We ran HSE06 on the (110) face of CoAgCu₄ intermetallic (P4mm) (3.7 Å thick) and found that its magnetic moment is 0.31 μB per atom.
We ran HSE06 on the (100) face of Ag₂Al intermetallic (P4/nmm) (4.3 Å thick) (remark: doubtful: it includes the strain energy of another functional's geometry) and found that its surface energy σ is 0.91 J/m2.
We ran GGA-PBEsol on La₂PtGa intermetallic (P2₁/m) and found that its mean density of states in a window of roughly ±0.2 eV centred on EF is 0.985 states/eV per atom, its Voigt–Reuss–Hill shear modulus is 11.14 GPa, its Hill-averaged Young's modulus is 31.64 GPa, its isotropic Poisson ratio (VRH) is 0.420, its polycrystalline longitudinal sound velocity is 3.032 km/s and its speed of sound (shear waves, polycrystal) is 1.125 km/s.
When MgLaCu2Al (I-4m2) is calculated with LDA (remark: doubtful: it includes the strain energy of another functional's geometry), the formation energy per atom is -0.21 eV/atom.
We ran r²SCAN+rVV10 on a gamma-manganese(IV) oxide(001) slab (C2/m) (6.0 Å thick) (remark: not the ground state) and found that its magnetic moment is 1.00 μB per atom.
We ran BLYP on a neutral O monovacancy (next to 1 Hf and 1 Mn) in barium hafnium manganese oxide Ba₃Hf₂MnO₉ (P-3m1) (30-atom cell, μi = μi(pure element)) (remark: doubtful: it includes the strain energy of another functional's geometry) and found that its energy of formation is 4.93 eV.
When Zr substituting for V in V4Co5Sb5 (I-4) (1 in 8) is calculated with r²SCAN+rVV10, the ΔE_sub is -0.39 eV.
When the (001) surface of PtPd6Au2 (C2/m) (15.8 Å film) is calculated with SCAN+rVV10 (remark: doubtful: it includes the strain energy of another functional's geometry), the surface energy σ is 1.90 J/m2.
When Al₂SSe₂ (Imm2) is calculated with GGA-PBEsol, the formation energy per atom is -0.88 eV/atom.
When a K2NiF4-type dibarium stannate(100) slab (10.4 Å thick) is calculated with GGA-PBEsol, the surface energy σ is 0.92 J/m2.
When a slab model of the (110) surface of Hf₂MnRh intermetallic (about 9 Å thick, with copper in place of the outermost manganese) is calculated with HSE06, the mean density of states in a window of roughly ±0.2 eV centred on EF is 0.359 states/eV per atom.
When the (100) face of francium silver fluoride FrAgF₅ (C2/m) (4.4 Å thick) is calculated with GGA-PBEsol, the work function is 8.21 eV.